La2AgSi2 in P4/mbm by r2SCAN meta-GGA => resistivity times mean free path along worst axis 32.0 ×10⁻¹⁶ Ω m²
PSc2Te in P6_3/mmc by r2SCAN meta-GGA => interband ε2 (3 eV) 9.8, interband ε2 (5 eV) 8.6